compound & space group & system & functional & remark & result & experimental value \\
\hline
NbRhCoNi₃ & R3m, rhombohedral & - & r²SCAN & not the ground state & crystallographic density Dx 9.821 g/cm³; mean nearest-neighbor separation 2.452 Å; lattice parameter a 4.688 Å; unit cell dimension c 11.48 Å; average distance from Ni to its 6 nearest neighbors 2.344 Å; average distance from Co to its 6 nearest neighbors 2.344 Å & - \\
YAl₃N₄ & I4̄2m, tetragonal & - & r²SCAN & - & crystallographic density Dx 3.889 g/cm³; mean nearest-neighbor separation 1.948 Å; lattice parameter a 4.676 Å; unit cell dimension c 8.819 Å; Al-site bond length averaged over the 4 nearest neighbours 1.923 Å & - \\
MgHfAuZn & F4̄3m, cubic & - & r²SCAN & - & crystallographic density Dx 10.88 g/cm³; mean nearest-neighbor separation 2.846 Å; lattice parameter a 6.573 Å; Hf-site bond length averaged over the 8 nearest neighbours 2.846 Å & - \\
TaSi3C4 & P3m1 & - & r²SCAN & - & crystallographic density Dx 5.756 g/cm³; mean nearest-neighbor separation 1.919 Å; lattice parameter a 3.137 Å; unit cell dimension c 10.61 Å; Ta-site bond length averaged over the 4 nearest neighbours 2.069 Å & - \\
Ta₃NbRu₂ & Amm2, orthorhombic & - & r²SCAN & - & crystallographic density Dx 14.06 g/cm³; mean nearest-neighbor separation 2.746 Å; lattice parameter a 4.504 Å; cell length b 4.504 Å; unit cell dimension c 9.756 Å; average distance from Ta to its 14 nearest neighbors 2.965 Å & - \\
SrLa2Se2F4 & I4/mmm & - & HSE & - & crystallographic density Dx 5.776 g/cm³; mean nearest-neighbor separation 2.657 Å; lattice parameter a 4.124 Å; unit cell dimension c 20.26 Å; Se-site bond length averaged over the 9 nearest neighbours 3.173 Å & - \\
Ba₃Sn₂PbO₉ & P3̄m1, trigonal & - & HSE & - & crystallographic density Dx 7.642 g/cm³; mean nearest-neighbor separation 2.239 Å; lattice parameter a 5.895 Å; unit cell dimension c 7.225 Å; average distance from Sn to its 6 nearest neighbors 2.058 Å & - \\
CrAs2 & Pnnm & - & GGA-PBEsol & not the ground state & crystallographic density Dx 6.688 g/cm³; mean nearest-neighbor separation 2.443 Å; lattice parameter a 5.361 Å; cell length b 6.211 Å; unit cell dimension c 3.010 Å; Cr-site bond length averaged over the 6 nearest neighbours 2.455 Å & - \\
B3 beryllium selenide & - & +1.6% biaxial strain in the (110) plane & r²SCAN & - & crystallographic density Dx 4.132 g/cm³; mean nearest-neighbor separation 2.245 Å; min. Se–1NN distance 2.245 Å; distance from selenium to the furthest atom in its first coordination sphere 2.267 Å; relative change in the (110) interplanar spacing -0.697 % & unstrained BeSe (sphalerite, F-43m): density 4.315 g/cm³ \\
CaY2TiO6 & R3 & - & r²SCAN & - & crystallographic density Dx 4.563 g/cm³; mean nearest-neighbor separation 2.063 Å; lattice parameter a 5.595 Å; unit cell dimension c 14.57 Å; Y-site bond length averaged over the 6 nearest neighbours 2.287 Å & - \\
Zn₂Si₂PSb₃ & C2, monoclinic & - & HSE & - & crystallographic density Dx 4.809 g/cm³; mean nearest-neighbor separation 2.424 Å; lattice parameter a 12.85 Å; cell length b 5.937 Å; unit cell dimension c 5.884 Å; β (conventional cell) 116.2 degrees & - \\
Cs2KYNb2O8 & P3m1 & - & r²SCAN & - & crystallographic density Dx 4.288 g/cm³; mean nearest-neighbor separation 2.097 Å; lattice parameter a 6.247 Å; unit cell dimension c 8.107 Å; mean nearest-neighbor distance dNN(K) 2.650 Å; mean nearest-neighbor distance dNN(Cs) 3.020 Å & - \\